Calculations on tetragonal F10Tl4Zn3 [I4/mmm] with r2SCAN yield a mean Tl Bader volume of 25.9 Å^3, a mean Zn Bader volume of 8.5 Å^3 and a mean F Bader volume of 12.9 Å^3. Calculations on monoclinic LiNaO3Sn [C2/m] with r2SCAN yield a mean Na Bader volume of 7.5 Å^3, a mean Li Bader volume of 3.3 Å^3, a mean Sn Bader volume of 10.0 Å^3 and a mean O Bader volume of 15.1 Å^3. With r²SCAN+rVV10, we obtain for tetragonal Cl4H4InN [I41/a] a mean N Bader volume of 14.9 Å^3, a mean H Bader volume of 2.9 Å^3, a mean In Bader volume of 16.0 Å^3 and a mean Cl Bader volume of 33.5 Å^3. Calculations on tetragonal GaPt2ScSr [I-4m2] with r2SCAN yield a mean Sr Bader volume of 18.4 Å^3, a mean Sc Bader volume of 11.3 Å^3, a mean Pt Bader volume of 29.4 Å^3 and a mean Ga Bader volume of 17.7 Å^3. With r2SCAN, we obtain for CaInF5 [Immm] a mean Ca Bader volume of 13.0 Å^3, a mean In Bader volume of 10.9 Å^3 and a mean F Bader volume of 17.8 Å^3. With r²SCAN+rVV10, we obtain for C13H16N4O3 [P-1] a mean C Bader volume of 8.2 Å^3, a mean H Bader volume of 6.0 Å^3, a mean O Bader volume of 14.8 Å^3 and a mean N Bader volume of 16.7 Å^3. With r2SCAN, we obtain for rhombohedral Al4Co2Ni [R-3m] a mean Co Bader volume of 23.6 Å^3, a mean Ni Bader volume of 15.4 Å^3 and a mean Al Bader volume of 6.6 Å^3. Calculations on orthorhombic AuGa [Cmcm] with r2SCAN yield a mean Au Bader volume of 22.9 Å^3 and a mean Ga Bader volume of 14.3 Å^3. Calculations on monoclinic SSbTe2Y4 [P2/m] with r²SCAN+rVV10 yield a mean Y Bader volume of 16.8 Å^3, a mean Sb Bader volume of 39.6 Å^3, a mean Te Bader volume of 40.5 Å^3 and a mean S Bader volume of 29.3 Å^3. Calculations on Ni4Zn5Ga [C2/m] with r2SCAN yield a mean Ni Bader volume of 12.4 Å^3, a mean Zn Bader volume of 13.5 Å^3 and a mean Ga Bader volume of 13.2 Å^3. With r2SCAN, we obtain for trigonal AcLiPt2Si2 [P-3m1] a mean Li Bader volume of 3.0 Å^3, a mean Ac Bader volume of 25.5 Å^3, a mean Pt Bader volume of 25.4 Å^3 and a mean Si Bader volume of 16.3 Å^3. Calculations on SbP2O6 [Cmcm] with r2SCAN yield a mean Sb Bader volume of 20.0 Å^3, a mean P Bader volume of 2.9 Å^3 and a mean O Bader volume of 15.9 Å^3. With r2SCAN, we obtain for monoclinic Ca2CuPd [P21/m] a mean Ca Bader volume of 15.5 Å^3, a mean Pd Bader volume of 34.7 Å^3 and a mean Cu Bader volume of 28.4 Å^3. Calculations on orthorhombic CaSiZn [Pnma] with r2SCAN yield a mean Ca Bader volume of 13.7 Å^3, a mean Zn Bader volume of 17.9 Å^3 and a mean Si Bader volume of 27.5 Å^3. With r2SCAN, we obtain for triclinic AuI4NaO12 [P1] a mean Na Bader volume of 9.6 Å^3, a mean Au Bader volume of 18.6 Å^3, a mean I Bader volume of 16.3 Å^3 and a mean O Bader volume of 15.7 Å^3. Calculations on orthorhombic Br3GeTl [Pnma] with r²SCAN+rVV10 yield a mean Tl Bader volume of 30.0 Å^3, a mean Ge Bader volume of 18.1 Å^3 and a mean Br Bader volume of 33.4 Å^3.